formula; symmetry; method; density of states within about 0.2 eV of the Fermi level [states/eV per atom]; mean Fermi velocity [10⁵ m/s]
AlAuSr₂; R3m, rhombohedral; vdW-DF2; 0.903; 3.402
Al₂InW; I4/mmm, tetragonal; OFR2; 0.752; 2.593